Computed values

Compound	Symmetry	Functional	Shear modulus μ [GPa]	Modulus of elasticity in tension [GPa]
KBa3Bi4O12	P-42m	r2SCAN+rVV10	61	156
KMg4(PO4)3	#58	r2SCAN	47	120
Cs5Ta2Nb3O10F10	#7	r2SCAN	26	69
Sc2Mo7C9	#187	r2SCAN	187	468